Formula	Space group	Method	Formation energy per atom [eV/atom]
Sr4SiSe2	Pmmn	r²SCAN	-1.48